DFT results

formula  space group  case  functional  remark  result
2H-aluminum nitride  -  Zr-on-Al substitution, spin magnetic moments of 1 and 2 μB in charge states 0 and -1, respectively  DD-r²SCAN  -  offset ΔQ of the potential energy curve minima for charge states 0 and -1 1.66 amu^½ Å; maximum ionic displacement between the 0 and -1 charge states 0.15 Å
α-Al2O3  R-3c  interstitial Ir, net spin 0 μB at charge -1 and 1 μB at charge -2  DFT-HSE06  the same atoms are lower as another defect  offset ΔQ of the potential energy curve minima for charge states -1 and -2 9.03 amu^½ Å; maximum ionic displacement between the -1 and -2 charge states 1.22 Å
α-quartz silica  P3_221  Y-on-Si substitution, spin magnetic moments of 2 and 1 μB in charge states +1 and 0, respectively  DD-r²SCAN  it has rearranged away from the named sites; the same atoms are lower as another defect  offset ΔQ of the potential energy curve minima for charge states +1 and 0 5.36 amu^½ Å; maximum ionic displacement between the +1 and 0 charge states 0.42 Å
beta-silicon nitride  P6_3/m  complex of a P-on-Si substitution and interstitial H, spin magnetic moments of 1 and 0 μB in charge states -1 and -2, respectively  DFT-r2SCAN  it has rearranged away from the named sites; one charge is never the lowest (negative U)  offset ΔQ of the potential energy curve minima for charge states -1 and -2 2.08 amu^½ Å; maximum ionic displacement between the -1 and -2 charge states 0.25 Å